YRh2Ga2 (Cmme), Sn replacing Ga (4-fold site), 1 in 12 | DFT-HSE06 | substitution energy 0.34 eV
C15 TiCr2, Rh replacing Ti, 1 in 8 | DFT (LDA) (remark: doubtful: it includes the strain energy of another functional's geometry) | substitution energy 0.54 eV